BaGaBO4 (space group Pnma) by G0W0+BSE => real part of the complex refractive index at 589 nm with excitonic effects 1.903
Hg₃Se₂Te₂Zn (space group R3m), using the Cd₃ZnSe₂Te₂ cell parameters by r2SCAN => calculated energy band gap 0.00 eV
P₂PtU (space group P4/nmm) by PBEsol => c13 105.0 GPa, c33 228.6 GPa, c44 51.95 GPa, largest on-site spin moment 0.597 μB, Poisson's ratio (Voigt–Reuss–Hill average) 0.347
Ca₂IrNi₃P₄ (space group P4̄m2), external pressure of 4 GPa by HISS+SOC => DOS near EF (about ±0.2 eV) 0.349 states/eV per atom
VTaGe (space group I4/mmm) by r2SCAN => formation energy -0.15 eV/atom
Al₃In₃P₅Sb (space group P3m1), +1.5% biaxial strain parallel to (101̄0) by MACE-MPA-0 (machine-learned potential) => energy relative to the unstrained structure 4.133 meV per atom, avg. in-plane stress (+ = tension) 1.764 GPa
ordered Si₀.₅Ge₀.₅ (space group P6̄m2), +0.75% biaxial strain parallel to (101̄0) by PET-MAD-S 1.6 (machine-learned potential) => V/N 21.6 Å3/atom
Bi₃La₂PtRh₄ (space group P4̄m2) by r2SCAN => c33 143.0 GPa, c44 28.97 GPa, Poisson's ratio (Voigt–Reuss–Hill average) 0.386, polycrystalline longitudinal sound velocity 3.601 km s⁻¹, polycrystalline transverse sound velocity 1.551 km s⁻¹, elastic Debye temperature θD 185.7 K
AsIn₄P₂Sb (space group P3m1) by PET-OMat-S (machine-learned potential) (remark: without LO-TO splitting) => ω_max(Γ) 293 cm^-1
GaN₃ScY (space group Imm2), external pressure of 10 GPa by r2SCAN => lattice parameter along the a axis 3.163 angstrom, lattice parameter b 4.610 angstrom, lattice parameter c 9.413 angstrom, volumetric mass density 5.943 g/cm^3, ⟨dNN⟩ 2.171 angstrom, shortest center-to-vertex distance in the Ga coordination polyhedron 2.103 angstrom
Cu4RuAl5 (space group P4/mmm) by PBEsol => c33 216.2 GPa, c44 103.7 GPa, Poisson's ratio (Voigt–Reuss–Hill average) 0.299, polycrystalline longitudinal sound velocity 6.125 km s⁻¹, polycrystalline transverse sound velocity 3.277 km s⁻¹, elastic Debye temperature θD 463.6 K
Sc2In2AlN5 (space group R3m), R3m order with 12% unlike pairs by MACE-MPA-0 (machine-learned potential) => polycrystalline transverse sound velocity 4.218 km s⁻¹, elastic Debye temperature θD 619.6 K
F₃₄Fe₇Pb₇ (space group C2/m) by PBEsol+SOC (remark: not the ground state) => largest on-site spin moment 4.132 μB, maximum absolute local orbital moment 0.102 μB
CoMnTi₆ (space group I4/mmm) by r2SCAN => DOS near EF (about ±0.2 eV) 1.108 states/eV per atom
Cr₂Fe₅Ni (space group I4/mmm) by PBEsol (remark: doubtful) => magnetic moment 0.52 μB per atom
CoGePtSi₃ (space group R3m) by HSE06 (remark: without LO-TO splitting) => ω_max(Γ) 373 cm^-1